Computed values

At the r2SCAN+rVV10 level, CdIn4Sb4Se (space group R3m) (T/K = 300) shows a frequency at which the normalised accumulated lattice thermal conductivity reaches 50% of 27 cm⁻¹ and a frequency at which the normalised accumulated lattice thermal conductivity reaches 90% of 61 cm⁻¹.